Simulation summary

With r2SCAN+D3(BJ), we obtain for monoclinic Nb₄SSe₆Te in Cm, No. 8 an average distance from the Nb site to its 6 nearest neighbors of 2.608 Å.
With r2SCAN+D3(BJ), we obtain for monoclinic Nb₃TiSSe₇ in Pm, No. 6 an average distance from the Nb site to its 6 nearest neighbors of 2.584 Å.
With r2SCAN+D3(BJ), we obtain for monoclinic NbSn₂TiSe₃S₅ in Pm, No. 6 an average distance from the Nb site to its 6 nearest neighbors of 2.528 Å.
With r2SCAN+rVV10, we obtain for monoclinic Sn₃Nb₂Se₁₀ in C2/m, No. 12 an average distance from the Nb site to its 6 nearest neighbors of 2.621 Å.